Simulation summary

formula, case, theory, remark, "log₁₀ of the net reaction rate per surface site (s⁻¹) at 150 °C, side reactions ignored", "log₁₀ of the net reaction rate per surface site (s⁻¹) at 250 °C, side reactions ignored", "log₁₀ of the net reaction rate per surface site (s⁻¹) at 350 °C, side reactions ignored"
amorphous Al2O3 with 7.2 OH per nm², "reaction [C5H7O2]* + AlMe2(OiPr) → Me* + [C5H7O2]AlMe(OiPr)* (AlMe2(OiPr) = isopropoxodimethylaluminium) at a full inhibitor layer of acetylacetone (enol) (bound by Hacac + OH* → C5H7O2* + H2O; 3.6 per nm²), 1.11 nm² cell, gas at 10 Pa", transition-state theory on rev-vdW-DF2//r2SCAN+rVV10, "not checked against measurements; a higher saddle may lie on the way; a product has no bond to the surface, and might desorb; an unconfirmed saddle; one patch of a glass that a learned potential made; the slab has a lower form; with estimated vibrations", -15.2, -13.1, -11.7